DFT results

With r2SCAN+U, we obtain for La3NpO7 (P-1) an occupation n_5f per Np atom of 3.6, an occupied Np 5f band center relative to the valence band maximum of -1.64 eV, an occupation n_2p per O atom of 4.7 and an occupied O 2p band center relative to the valence band maximum of -2.76 eV.
With r2SCAN meta-GGA, we obtain for YRhSn (Pnma) an occupation n_4d per Y atom of 2.0, an occupied Y 4d band center relative to the Fermi level of -2.38 eV, an occupation n_4d per Rh atom of 8.5, an occupied Rh 4d band center relative to the Fermi level of -2.44 eV, an occupation n_5s per Sn atom of 1.3 and an occupied Sn 5s band center relative to the Fermi level of -8.05 eV.
Calculations on germanium triphosphide (GeP3) (R-3m) with r2SCAN meta-GGA yield an occupation n_4s per Ge atom of 1.6, an occupied Ge 4s band center relative to the Fermi level of -8.27 eV, an occupation n_4p per Ge atom of 2.4, an occupied Ge 4p band center relative to the Fermi level of -4.62 eV, an occupation n_3p per P atom of 3.3 and an occupied P 3p band center relative to the Fermi level of -4.64 eV.
Calculations on SrBiMn2O6 (Cm) with r2SCAN+U yield an occupation n_6s per Bi atom of 1.8, an occupied Bi 6s band center relative to the Fermi level of -9.28 eV, an occupation n_6p per Bi atom of 1.3, an occupied Bi 6p band center relative to the Fermi level of -4.30 eV, an occupation n_3d per Mn atom of 4.9 and an occupied Mn 3d band center relative to the Fermi level of -4.40 eV.
With r2SCAN meta-GGA, we obtain for Sc2GaB2 (Cmmm) an occupation n_3d per Sc atom of 1.9, an occupied Sc 3d band center relative to the Fermi level of -2.22 eV, an occupation n_4s per Ga atom of 1.1, an occupied Ga 4s band center relative to the Fermi level of -6.79 eV, an occupation n_4p per Ga atom of 2.3 and an occupied Ga 4p band center relative to the Fermi level of -2.65 eV.
Calculations on CeAmZr2O7 (Imma) with r2SCAN+U yield an occupation n_5d per Ce atom of 1.1, an occupied Ce 5d band center relative to the valence band maximum of -5.03 eV, an occupation n_4f per Ce atom of 1.2, an occupied Ce 4f band center relative to the valence band maximum of -0.48 eV, an occupation n_6d per Am atom of 1.1 and an occupied Am 6d band center relative to the valence band maximum of -5.07 eV.
Calculations on Sr2FeSbO6 (I4/m) with r2SCAN+U yield an occupation n_2p per O atom of 5.2 and an occupied O 2p band center relative to the valence band maximum of -2.27 eV.
Calculations on TmPtIn (P-62m) with r2SCAN meta-GGA yield an occupation n_5p per In atom of 2.3 and an occupied In 5p band center relative to the Fermi level of -2.90 eV.
With r2SCAN meta-GGA, we obtain for BaNi2Cu3 (Cmcm) an occupation n_5p per Ba atom of 6.0, an occupied Ba 5p band center relative to the Fermi level of -13.62 eV, an occupation n_3d per Ni atom of 9.0, an occupied Ni 3d band center relative to the Fermi level of -1.47 eV, an occupation n_3d per Cu atom of 9.8 and an occupied Cu 3d band center relative to the Fermi level of -2.92 eV.
With r2SCAN meta-GGA, we obtain for Th2ScAl3 (P6_3/mmc) an occupation n_6d per Th atom of 3.0, an occupied Th 6d band center relative to the Fermi level of -1.83 eV, an occupation n_5f per Th atom of 0.4, an occupied Th 5f band center relative to the Fermi level of -1.06 eV, an occupation n_3d per Sc atom of 1.8 and an occupied Sc 3d band center relative to the Fermi level of -1.33 eV.
With r2SCAN meta-GGA, we obtain for Ca7H12At2 (P-6) an occupation n_1s per H atom of 1.7, an occupied H 1s band center relative to the valence band maximum of -1.80 eV, an occupation n_6p per At atom of 5.6 and an occupied At 6p band center relative to the valence band maximum of -2.35 eV.
Calculations on Mg3Zn2Ga9 (Immm) with r2SCAN meta-GGA yield an occupation n_3d per Zn atom of 9.9, an occupied Zn 3d band center relative to the Fermi level of -8.05 eV, an occupation n_4s per Ga atom of 1.2, an occupied Ga 4s band center relative to the Fermi level of -6.52 eV, an occupation n_4p per Ga atom of 2.5 and an occupied Ga 4p band center relative to the Fermi level of -3.95 eV.
With r2SCAN+U, we obtain for BaCuSi2O6 (I41/acd) an occupation n_5p per Ba atom of 5.9, an occupied Ba 5p band center relative to the valence band maximum of -10.59 eV, an occupation n_3d per Cu atom of 9.2, an occupied Cu 3d band center relative to the valence band maximum of -3.43 eV, an occupation n_3p per Si atom of 0.9 and an occupied Si 3p band center relative to the valence band maximum of -4.87 eV.
Calculations on TiV(PO4)2 (P1) with r2SCAN+U yield an occupation n_3d per Ti atom of 2.0, an occupied Ti 3d band center relative to the valence band maximum of -5.61 eV, an occupation n_3d per V atom of 3.3, an occupied V 3d band center relative to the valence band maximum of -1.69 eV, an occupation n_3p per P atom of 1.0 and an occupied P 3p band center relative to the valence band maximum of -7.77 eV.
With r2SCAN meta-GGA, we obtain for KFeNpN3 (P-1) an occupation n_5f per Np atom of 3.9, an occupied Np 5f band center relative to the valence band maximum of -1.22 eV, an occupation n_2p per N atom of 3.9 and an occupied N 2p band center relative to the valence band maximum of -3.33 eV.
Calculations on C26H32F2S2 (P-1) with r2SCAN+rVV10 yield an occupation n_2p per F atom of 5.2 and an occupied F 2p band center relative to the valence band maximum of -6.71 eV.
With r2SCAN+U, we obtain for Y-114 (BaYCo4O7) (Cc) an occupation n_2p per O atom of 5.2 and an occupied O 2p band center relative to the valence band maximum of -3.32 eV.
With r2SCAN+rVV10, we obtain for NaAg2TcBr8 (P2/m) an occupation n_4d per Ag atom of 9.8, an occupied Ag 4d band center relative to the Fermi level of -2.93 eV, an occupation n_4d per Tc atom of 5.3, an occupied Tc 4d band center relative to the Fermi level of -3.35 eV, an occupation n_4p per Br atom of 5.4 and an occupied Br 4p band center relative to the Fermi level of -2.53 eV.
With r2SCAN meta-GGA, we obtain for Cu2AuGe4 (C2/m) an occupation n_4p per Ge atom of 2.7 and an occupied Ge 4p band center relative to the Fermi level of -3.85 eV.
Calculations on AgMn2Se4 (P2/m) with r2SCAN meta-GGA yield an occupation n_4d per Ag atom of 9.8, an occupied Ag 4d band center relative to the Fermi level of -4.17 eV, an occupation n_3d per Mn atom of 5.3, an occupied Mn 3d band center relative to the Fermi level of -3.61 eV, an occupation n_4p per Se atom of 4.7 and an occupied Se 4p band center relative to the Fermi level of -3.25 eV.
With r2SCAN+rVV10, we obtain for Ba2SrSbN (P4/mmm) an occupation n_5p per Ba atom of 6.0, an occupied Ba 5p band center relative to the Fermi level of -13.52 eV, an occupation n_5s per Sb atom of 1.8, an occupied Sb 5s band center relative to the Fermi level of -8.64 eV, an occupation n_5p per Sb atom of 4.8 and an occupied Sb 5p band center relative to the Fermi level of -1.85 eV.
Calculations on C12H17ClO3 (P-1) with r2SCAN+rVV10 yield an occupation n_2p per C atom of 2.8, an occupied C 2p band center relative to the valence band maximum of -4.72 eV, an occupation n_1s per H atom of 0.7, an occupied H 1s band center relative to the valence band maximum of -5.00 eV, an occupation n_2p per O atom of 4.7 and an occupied O 2p band center relative to the valence band maximum of -3.47 eV.
With r2SCAN meta-GGA, we obtain for MgCu4P3 (P4/mmm) an occupation n_3d per Cu atom of 9.7, an occupied Cu 3d band center relative to the Fermi level of -3.75 eV, an occupation n_3p per P atom of 4.3 and an occupied P 3p band center relative to the Fermi level of -4.85 eV.
Calculations on Pb2O(OH)I (C2/m) with r2SCAN+rVV10 yield an occupation n_1s per H atom of 0.3, an occupied H 1s band center relative to the valence band maximum of -6.68 eV, an occupation n_5p per I atom of 5.4 and an occupied I 5p band center relative to the valence band maximum of -1.30 eV.